Computed values

compound & case & functional & remark & thermochemical threshold at 0 K [eV] \\
\hline
ionizing electron–MoO(NH$_2$)$_2$ collision in the gas phase that yields the MoO(NH$_2$) cation, a neutral NH$_2$ fragment and 2 free electrons & - & r2SCAN-D4//ωB97X-D3(BJ) & not checked against measurements; a ground state's spin is unsure & 11.14 \\
gas-phase dissociative ionization e⁻ + MoCl(OEt) → Mo(OEt)⁺ + Cl + 2 e⁻ & - & r2SCAN-D4//ωB97X-D3(BJ) & not checked against measurements & 11.37 \\
gas-phase dissociative ionization e⁻ + AlBr3(PMe3) → AlBr2(PMe3)⁺ + Br + 2 e⁻ & - & B2GP-PLYP-D3(BJ)//ωB97X-D3(BJ) & not checked against measurements & 10.13 \\
gas-phase ion-pair formation e⁻ + SiH(NMe2)3 → SiH(NMe2)2⁺ + NMe2⁻ + e⁻ & - & ωB97M-V//ωB97X-D3(BJ) & not checked against measurements & 9.06 \\
GeCl$_2$⁻ + PH$_3$⁺ ion-pair channel of gas-phase GeCl$_2$(PH$_3$) under electron impact & - & ωB97M-V//ωB97X-D3(BJ) & not checked against measurements & 8.76 \\
gas-phase dissociative ionization e⁻ + CF3C≡CH → CF2CCH + F⁺ + 2 e⁻ & parent molecule: 3,3,3-trifluoropropyne & ωB97M-V//ωB97X-D3(BJ) & - & 22.39 \\
gas-phase dissociative ionization e⁻ + SiMeCl2 → SiMeCl⁺ + Cl + 2 e⁻ & - & r2SCAN-D4//ωB97X-D3(BJ) & not checked against measurements & 11.97 \\
loss of Cl⁻ from BCl$_2$(OH$_2$) on gas-phase electron attachment to leave neutral BCl(OH$_2$) & - & CCSD(T)//ωB97X-D3(BJ) & not checked against measurements; a ligand is only loosely held, with no true bond & -0.03 \\
the gas-phase dissociative electron attachment e⁻ + Ge(O)Me → GeMe⁻ + O & - & PBE0-D3(BJ)//ωB97X-D3(BJ) & not checked against measurements & 3.71 \\
gas-phase EI fragmentation SiCl$_3$(OH) + e⁻ → [SiCl$_2$(OH)]⁺ + Cl + 2e⁻ & - & B2GP-PLYP-D3(BJ)//ωB97X-D3(BJ) & not checked against measurements & 12.19 \\
the gas-phase dissociative electron attachment e⁻ + B(OiPr)3 → B(OiPr)2⁻ + OiPr & - & B2GP-PLYP-D3(BJ)//ωB97X-D3(BJ) & not checked against measurements & 5.45 \\
dissociative ionization of gaseous SnCl$_2$(OH)$_2$ by electron impact to give SnCl$_2$(OH) + OH⁺ + 2 e⁻ & - & B2GP-PLYP-D3(BJ)//ωB97X-D3(BJ) & not checked against measurements & 16.55 \\
the gas-phase dissociative ionization e⁻ + Si(CH2SiMe3)Cl3 → Si(CH2SiMe3)Cl2 + Cl⁺ + 2 e⁻ & - & ωB97M-V//ωB97X-D3(BJ) & not checked against measurements & 17.85 \\
the gas-phase dissociative ionization e⁻ + RuBr2(CO)2 → RuBr(CO)2⁺ + Br + 2 e⁻ & - & B2GP-PLYP-D3(BJ)//ωB97X-D3(BJ) & not checked against measurements & 11.21 \\
gas-phase dissociative ionization e⁻ + InMe2(O2CH) → InMe(O2CH)⁺ + CH3 + 2 e⁻ & - & B2GP-PLYP-D3(BJ)//ωB97X-D3(BJ) & not checked against measurements & 9.47 \\
dissociative electron ionization of gaseous Zn(NiPr$_2$) to rearranged NiPr$_2$⁺ + Zn + 2e⁻ & - & PBE0-D3(BJ)//ωB97X-D3(BJ) & not checked against measurements & 5.63 \\
gas-phase dissociative electron attachment e⁻ + AcOEt → OEt⁻ + CH3CO & parent molecule: ethyl acetate & r2SCAN-D4//ωB97X-D3(BJ) & not checked against measurements & 2.48 \\
the gas-phase dissociative ionization e⁻ + CF3CO → CF3 + CO⁺ + 2 e⁻ & parent molecule: trifluoroacetyl radical & CCSD(T)//ωB97X-D3(BJ) & not checked against measurements & 14.20 \\
free-electron attachment to vapor-phase CF$_2$ICF$_2$I releasing one fluorine atom and leaving CF$_2$ICFI⁻ as a loosely bound adduct of its fragments & parent molecule: tetrafluoro-1,2-diiodoethane & PBE0-D3(BJ)//ωB97X-D3(BJ) & not checked against measurements & 1.56 \\
ionizing electron–SnF(OH) collision in the gas phase that yields the SnF cation, a neutral OH fragment and 2 free electrons & - & ωB97M-V//ωB97X-D3(BJ) & not checked against measurements & 11.33 \\
gas-phase dissociative ionization e⁻ + CoMe(CO)3 → CoMe(CO)2 + CO⁺ + 2 e⁻ & - & ωB97M-V//ωB97X-D3(BJ) & not checked against measurements; the double hybrid and the other functionals disagree; a ground state's spin is unsure & 14.99 \\
ionizing electron–TaCl$_4$(OCH$_2$CF$_3$) collision in the gas phase that yields the TaCl$_4$ cation, a neutral OCH$_2$CF$_3$ fragment and 2 free electrons & - & r2SCAN-D4//ωB97X-D3(BJ) & not checked against measurements & 11.01 \\
gas-phase dissociative electron attachment e⁻ + guan → (CH3)2CHNCNCH(CH3)2⁻ + NMe2 & parent molecule: the neutral radical of the N,N'-diisopropyl-2-dimethylamidoguanidinato ligand & PBE0-D3(BJ)//ωB97X-D3(BJ) & not checked against measurements & 1.17 \\
gas-phase dissociative ionization e⁻ + ZnMeI → ZnMe⁺ + I + 2 e⁻ & - & B2GP-PLYP-D3(BJ)//ωB97X-D3(BJ) & not checked against measurements & 10.69 \\